DFT results

the gas-phase reaction Al(NMe2)2(OH) → Al(NMe2)(OH) + NMe2
functional: PBE0-D3(BJ)
r(Al-N), leaving ligand, reactant geometry: 1.774 Å
Σ(Wiberg-Mayer bond orders) to the leaving ligand: 0.84
relaxed force constant (1/compliance constant) of the scissile bond: 380 N/m
net Bader charge on the leaving group in the reactant: -0.81 e
electronic bond dissociation energy without fragment relaxation: 372 kJ/mol